Crystal & Case & Theory & Remark & Result \\
\hline
clean (111) facet of Cu & reaction Cu(hfac)2 → Cu(hfac)* + hfac* (Cu(hfac)2 = bis(hexafluoroacetylacetonato)copper) at a full inhibitor layer of aniline (bound by aniline → C6H6N* + ½ H2; 5.4 per nm²), less one molecule per cell,, 1.48 nm² supercell, gas pressure 10 Pa & transition-state theory on optB88-vdW//r2SCAN+rVV10 & not checked against measurements; a lower path may exist; crowded by its periodic images; from a constrained structure, not a true saddle; other bonds change too; the final products' energy is unknown; with estimated vibrations & log10 of the net turnover frequency in s⁻¹ at 150 °C, neglecting competing reactions -48.1; log10 of the net turnover frequency in s⁻¹ at 250 °C, neglecting competing reactions -38.8; log10 of the net turnover frequency in s⁻¹ at 350 °C, neglecting competing reactions -32.7 \\
amorphous HfO$_2$ with 6.7×10¹⁴ OH/cm² & reaction GeCl4 → GeCl3* + Cl*, 1.19 nm² supercell, gas pressure 10 Pa & transition-state theory on rev-vdW-DF2//r2SCAN+rVV10 & this method missed its lab check on sticking probabilities; a higher saddle may lie on the way; a lower path may exist; one patch of a glass that a learned potential made; the product can fall back, so it assumes a further step that takes 1 s; with estimated vibrations & log10 of the net turnover frequency in s⁻¹ at 150 °C, neglecting competing reactions -1.6; log10 of the net turnover frequency in s⁻¹ at 250 °C, neglecting competing reactions -4.0; log10 of the net turnover frequency in s⁻¹ at 350 °C, neglecting competing reactions -5.6; log10 of the net turnover frequency in s⁻¹ at 450 °C, neglecting competing reactions -6.7 \\
clean (110) facet of W & reaction Hf(NMe2)4 → Hf(NMe2)3* + NMe2* (Hf(NMe2)4 = tetrakis(dimethylamido)hafnium) at a full inhibitor layer of butanethiol (bound by BuSH → C4H9S* + ½ H2; 6.1 per nm²), less one molecule per cell,, 1.48 nm² supercell, gas pressure 10 Pa & transition-state theory on rev-vdW-DF2//r2SCAN+rVV10 & not checked against measurements; from a constrained structure, not a true saddle; the final products' energy is unknown; the reference layer relaxed to a lower form; with estimated vibrations & log10 of the net turnover frequency in s⁻¹ at 150 °C, neglecting competing reactions -68.2; log10 of the net turnover frequency in s⁻¹ at 250 °C, neglecting competing reactions -56.5; log10 of the net turnover frequency in s⁻¹ at 350 °C, neglecting competing reactions -48.6 \\
O-precovered Mo(110) (θ = 0.5 ML, threefold hollows, 2×1 structure) & reaction Ru(EtCp)2 → C14H17Ru* + H* (by C-H scission, on the surface's metal atoms; Ru(EtCp)2 = bis(ethylcyclopentadienyl)ruthenium) at a full inhibitor layer of butanethiol (bound by BuSH → C4H9S* + ½ H2; 5.0 per nm²), less one molecule per cell,, 1.82 nm² supercell, gas pressure 10 Pa & transition-state theory on optB88-vdW//r2SCAN+rVV10 & not checked against measurements; an unconfirmed saddle; assumes that the H is carried off; the reference layer relaxed to a lower form; with estimated vibrations & log10 of the net turnover frequency in s⁻¹ at 150 °C, neglecting competing reactions -17.3; log10 of the net turnover frequency in s⁻¹ at 250 °C, neglecting competing reactions -14.3; log10 of the net turnover frequency in s⁻¹ at 350 °C, neglecting competing reactions -12.1 \\